Simulation summary

DFT (r2SCAN) run on Ni4RhPt5 [P4/mmm, #123] finished: CIELAB lightness = 87, a* = 1, CIELAB b* (+ yellow, − blue) = 3, chroma in the CIE L*a*b* colour space = 3
DFT (r2SCAN) run on Ca2Pt3AlSi4 [P-4m2, #115] finished: CIELAB lightness = 75, a* = 4, CIELAB b* (+ yellow, − blue) = 16, chroma in the CIE L*a*b* colour space = 16
DFT (r2SCAN) run on SrMg3Pd2 [P6/mmm, #191] finished: CIELAB lightness = 89, a* = -3, CIELAB b* (+ yellow, − blue) = 23, chroma in the CIE L*a*b* colour space = 23
DFT (r2SCAN) run on TaWAl6 [P4/mmm] finished: CIELAB lightness = 76, a* = 3, CIELAB b* (+ yellow, − blue) = -4, chroma in the CIE L*a*b* colour space = 6